Calculated properties

Calculations on Al5N4 in I-4 with r2SCAN yield a net spin moment of 0.00 Bohr magnetons per atom.
With r2SCAN, we obtain for Ge1 Hf2 N4 in Pmma a net spin moment of 0.00 Bohr magnetons per atom.